Simulation summary

Crystal, Symmetry, Case, Functional, Remark, Result
added boron atom in amorphous TiSi, -, "in one cell, at the most stable site, with nearby atoms Si 2.06, Si 2.08, Ti 2.19, Ti 2.26, Ti 2.27, Ti 2.37, Ti 2.38 Å away", r2SCAN, a learned potential made the glass, Bader charge of B -1.92 e; rough partial volume of B 4.3 Å³; largest displacement of a host atom (one of Ti) 0.33 Å
SiF3* on Si-terminated ZrSi2(021) (c < a < b), -, -, rev-vdW-DF2, -, net Bader charge on the adsorbate -0.53 e; work function change on adsorption (one adsorbate per 0.92 nm²) 0.25 eV; highest harmonic wavenumber of the adsorbate 908 cm-1
luzonite Ga0.75Al0.25As, P-43m, "Cr_Ga defect, ordered phase of the alloy", DD-RSH-CAM, less sure for a partly filled d or f shell; this method missed its lab check, transition level above valence band (0/-1) 0.46 eV; transition level below conduction band (0/-1) 1.43 eV
amorphous ternary oxide containing gallium and zinc in a mole ratio of 1 to 1, -, "O atom (bonded to 3 Ga; 2.81 Å from the defect) at an O vacancy (charge 0; the missing O was bonded to 2 Ga and 1 Zn; nearest metals Ga at 1.7 Å, Zn at 1.9 Å, Ga at 2.9 Å, Ga at 3.0 Å and Ga at 3.6 Å)", r2SCAN, not checked against measurements; a learned potential made the glass; includes a lasting rearrangement of the glass; with the core hole its sign may differ, initial-state O 1s binding-energy shift (relative to its element's mean in the defect-free film) 0.21 eV; initial-state O 1s binding-energy shift (relative to the same atom without the defect) -0.14 eV
amorphous ternary oxide containing indium and zinc in a mole ratio of 1 to 3, -, "O atom (bonded to 1 In and 3 Zn; 3.95 Å from the defect) at an O vacancy holding two H (charge +2; as one H on metal and a hydroxyl; the missing O was bonded to 3 In and 1 Zn; nearest metals Zn at 1.7 Å, In at 2.0 Å, In at 2.6 Å, In at 3.0 Å and In at 3.6 Å)", LAK on r2SCAN geometries, such values missed their lab check; a learned potential made the glass, quadrupole coupling C_Q of ¹⁷O -0.65 MHz
Ga_i in amorphous Ti37Al27C36, -, "relaxation started from the biggest holes in the network, averaged over sites", RPBE on r2SCAN geometries, "not checked against measurements; a learned potential made the glass; an estimate, as the glass settled further at some sites", solution energy (against bulk Ga) 0.53 eV
surface step HCl_ads → Cl_ads + H_ads on D0_23-ZrAl3(110) (Al-terminated), -, -, r2SCAN+rVV10//rev-vdW-DF2, not checked against measurements, reaction energy (each species adsorbed separately) -1.98 eV
amorphous ternary oxide containing indium and zinc in a mole ratio of 5 to 1, -, "O atom (bonded to 4 In; 3.11 Å from the defect) at an O vacancy (charge 0; the missing O was bonded to 3 In and 1 Zn; nearest metals In at 2.0 Å, In at 2.2 Å, In at 2.5 Å, Zn at 3.3 Å and In at 3.5 Å)", LAK on r2SCAN geometries, such values missed their lab check; a learned potential made the glass; it may ionize in a larger cell, quadrupole coupling C_Q of ¹⁷O 3.26 MHz